interstitial H near the a-Y2O3/a-SiO2 interface, 2.0 Å into the amorphous SiO2 from interface 1, bonded to 1 O at charge +1, bonded to 1 Si at charge -1; HISS (remark: one site in one model; a metastable level in HSE06; includes a wider rearrangement of the stack; the H stays a proton, with its electrons on the stack's own atoms; the same calculation in HSE06 missed its lab check); +1/0 trap level above the valence band edge of amorphous Y2O3 5.50 eV